Crystal & Symmetry & System & Theory & Mean nearest-neighbor separation [Å] & Minimum distance from Cs to its nearest neighbors [Å] & Longest Cs–neighbour distance in the first coordination sphere [Å] \\
\hline
CuRb$_{2}$Cs$_{3}$Sb$_{2}$ & No. 166 & +1.5% shear strain between [0001] and [11-20] & r2SCAN meta-GGA & 3.296 & 3.723 & 4.584 \\